Computed values

DFT-HSE06 run on rhombohedral lead scandium antimonate in R3 finished: magnetization M = 0.00 μ_B/atom
DFT-r2SCAN run on chalcopyrite CuGaTe2 in I-42d finished: magnetization M = 0.00 μ_B/atom
r²SCAN+U run on trigonal UNa2F6 in P321 finished: magnetization M = 0.00 μ_B/atom
DFT-r2SCAN run on GaSb in I-4m2 finished: magnetization M = 0.00 μ_B/atom
r²SCAN+rVV10 run on trigonal Pr3Ag2NaBr12 in P3 (remark: 4f moments left out) finished: magnetization M = 0.00 μ_B/atom
DFT-r2SCAN run on hexagonal manganese sulfide in P63/mmc finished: magnetization M = 0.00 μ_B/atom
r²SCAN+rVV10 run on cubic sodium nitride in Pm-3m finished: magnetization M = 0.00 μ_B/atom
DFT-r2SCAN run on Y2Zn3Sn in P3m1 finished: magnetization M = 0.00 μ_B/atom
DFT-r2SCAN run on SrOsCdH6 in F-43m finished: magnetization M = 0.00 μ_B/atom
DFT-r2SCAN run on rhombohedral GaV3Nb2 in R-3m finished: magnetization M = 0.00 μ_B/atom
r²SCAN+rVV10 run on PuBr3-type dysprosium chloride (remark: 4f moments left out) finished: magnetization M = 0.00 μ_B/atom
DFT-r2SCAN run on orthorhombic Sn2PN3 in Cmc21 finished: magnetization M = 0.00 μ_B/atom
DFT-PBEsol run on hexagonal Ga2Ti2C in P63/mmc finished: magnetization M = 0.00 μ_B/atom
DFT-r2SCAN run on rhombohedral Ni2SrGe in R-3m finished: magnetization M = 0.00 μ_B/atom
rev-vdW-DF2 run on tetragonal ordered CuI0.5Br0.5 in P-4m2 finished: magnetization M = 0.00 μ_B/atom
DFT-r2SCAN run on orthorhombic SnSrGe in Cmcm finished: magnetization M = 0.00 μ_B/atom
rev-vdW-DF2 run on beta-stannous fluoride finished: magnetization M = 0.00 μ_B/atom
optB86b-vdW run on rock-salt strontium selenide finished: magnetization M = 0.00 μ_B/atom
r²SCAN+rVV10 run on orthorhombic cesium aluminum hydride finished: magnetization M = 0.00 μ_B/atom
r²SCANh run on monoclinic potassium fluoroselenite in Cc finished: magnetization M = 0.00 μ_B/atom
DFT-r2SCAN run on NiSi2 in Fm-3m finished: magnetization M = 0.00 μ_B/atom
DFT-r2SCAN run on cubic Cd2CaLi in Fm-3m finished: magnetization M = 0.00 μ_B/atom
DFT-r2SCAN run on tetragonal Sn2Ir2Ti2Mg in I-42d finished: magnetization M = 0.00 μ_B/atom
DFT-r2SCAN run on KPbF3 in R3c finished: magnetization M = 0.00 μ_B/atom
DFT-r2SCAN run on hexagonal AgPt in P63/mmc finished: magnetization M = 0.00 μ_B/atom
DFT-r2SCAN run on trigonal SnAu3Li2 in P-3m1 finished: magnetization M = 0.00 μ_B/atom
DFT-r2SCAN run on cubic InCuPr2 in Fm-3m (remark: 4f moments left out; the magnetic order is undecided) finished: magnetization M = 0.12 μ_B/atom
DFT-r2SCAN run on cubic polonium dioxide in Fm-3m finished: magnetization M = 0.00 μ_B/atom
r²SCAN+rVV10 run on inverse spinel magnesium indium sulfide in Imma finished: magnetization M = 0.00 μ_B/atom
DFT-r2SCAN run on tetragonal Ga4Au in I4/mmm finished: magnetization M = 0.00 μ_B/atom
r²SCAN+rVV10 run on trigonal manganese(II) iodide in P-3m1 finished: magnetization M = 0.00 μ_B/atom
DFT-r2SCAN run on orthorhombic RhOF in Pmn21 finished: magnetization M = 0.00 μ_B/atom